Simulation summary

Crystal, Space group, Method, Lattice dilation term of the bandgap temperature coefficient at 300 K [meV/K], Lattice expansion contribution to the zero-point renormalization of the band gap [meV], Band gap shift at 300 K due to zero-point and thermal lattice expansion [meV]
tricalcium aluminate, "I4/mmm, tetragonal", r²SCAN, -0.19, -45, -81